low quartz (O2Si), S substitutional on O neighboring a Ge substitutional on Si, charge +1, spin 1/2, about C1 symmetry, nucleus: Ge with 3 O at 1.70 to 1.72 Å and 1 S at 2.25 Å, part of the defect, 2.25 Å from the atom with the most spin
functional: DD-PBE0 on HSE06 geometries
quadrupole coupling eQVzz/h of ⁷³Ge: -47.4 MHz
net spin on the atom (in its Voronoi cell): -0.003 electrons

amorphous InGaZnO4 (a-InGaZnO4), O atom (bonded to 1 In, 1 Ga and 2 Zn; 2.78 Å from the defect) at an O vacancy with one H 2.7 Å away (charge -1; as H on metal; the missing O was bonded to 1 In and 3 Zn; the metals nearest to the vacant site are In at 1.4 Å, Zn at 2.2 Å, Zn at 2.4 Å, Zn at 3.0 Å and In at 3.2 Å)
functional: DFT-r2SCAN
remark: not checked against measurements; a learned potential made the glass; metals trap two of the electrons, and in HSE06 such forms are almost never as stable as charge +1; includes a lasting rearrangement of the glass; without the cell's charged background, about 0.2 eV higher per unit of positive charge; with the core hole its sign may differ
initial-state O 1s binding-energy shift (relative to its element's mean in the defect-free film): 0.04 eV
initial-state O 1s binding-energy shift (relative to the same atom without the defect): -0.13 eV

monoclinic HfO2, La substitutional on Hf neighboring a C substitutional on O, charge +2, spin 1/2, on the O site with 3 Hf at a mean 2.08 Å, about C1 symmetry, nucleus: Hf with 7 O at 2.02 to 2.27 Å, 3.21 Å from the atom with the most spin
functional: r2SCAN on HSE06 geometries
net spin on the atom (in its Voronoi cell): 0.015 electrons

gas-phase ion-pair formation e⁻ + InCl2(iPr-amd) → InCl2⁻ + iPr-amd⁺ (rearranged) + e⁻, iPr-amd: N,N'-diisopropylacetamidinato
functional: B2GP-PLYP-D3(BJ)//ωB97X-D3(BJ)
remark: not checked against measurements
thermochemical threshold energy at 0 K: 5.90 eV